DFT results

We ran DFT-r2SCAN on RbYTiS4 (space group P21/m) and found that its r²SCAN energy gap without spin-orbit interaction is 2.39 eV.